First-principles data

MgCu4Bi (F-43m), As substituting for Bi, 1 in 4
functional: DFT-HSE06
substitutional energy: 0.02 eV

2H-Ge, Pt at a substitutional site (PtGe), substituted fraction x = 1/36
functional: DFT-PBEsol
substitutional energy: 0.25 eV

CdCu2GeSSe3 (P1, #1), Hg replacing Cd (HgCd), substituted fraction x = 1/5
functional: SOGGA
remark: doubtful: it includes the strain energy of another functional's geometry
substitutional energy: 0.66 eV

ordered Hf0.25Zr0.25Ti0.5N (P4mm, #99), Nb replacing Ti (NbTi) (site 2 of 2), substituted fraction x = 1/8
functional: DFT-PBEsol
substitutional energy: 1.23 eV

CrPt9Ga2 (P4/mmm), Ge substituting for Ga, 1 in 8
functional: PET-OMat-S (machine-learned potential)
substitutional energy: 0.73 eV

L21 AlFeCo2, Cd replacing Al (CdAl), substituted fraction x = 1/8
functional: DFT-r2SCAN
substitutional energy: 2.92 eV

SnZrS3Se (P1, #1), W replacing Sn (WSn) (5-fold site), substituted fraction x = 1/4
functional: rVV10
substitutional energy: -0.37 eV

CaF2-type NiSi2, In replacing Ni (InNi), substituted fraction x = 1/16
functional: MACE-MPA-0 (machine-learned potential)
substitutional energy: 4.56 eV

Zr5CSb3 (P63/mcm), Ti substituting for Zr (17-fold site), 1 in 20
functional: PET-MAD-S 1.6 (machine-learned potential)
substitutional energy: 0.75 eV

Pd2ZrSb (P63/mmc, #194), Si replacing Sb (SiSb), substituted fraction x = 1/8
functional: DFT-HSE06
substitutional energy: -0.08 eV

BiIrTi6 (Pm-3, #200), Co replacing Ir (CoIr), substituted fraction x = 1/4
functional: N12
remark: doubtful: it includes the strain energy of another functional's geometry
substitutional energy: 1.89 eV

cubic Hf3N4 (I-43d), Cr substituting for Hf, 1 in 12
functional: DFT-r2SCAN
remark: doubtful
substitutional energy: 4.36 eV

SnBaK2I6 (R3, #146), Cs replacing K (CsK) (site 1 of 2), substituted fraction x = 1/6
functional: DFT-r2SCAN
substitutional energy: -0.16 eV

Ga2AlBAs4 (Cm), S substituting for As (site 1 of 4), 1 in 36
functional: DFT-HSE06
remark: doubtful: it includes the strain energy of another functional's geometry
substitutional energy: 0.17 eV

L12 AgPt3 (Pm-3m, #221), Mo replacing Pt (MoPt), substituted fraction x = 1/24
functional: DFT-PBEsol
remark: doubtful
substitutional energy: -0.39 eV

NaCl-type SnSe, P replacing Sn (PSn), substituted fraction x = 1/16
functional: SevenNet-0 (machine-learned potential)
substitutional energy: 1.32 eV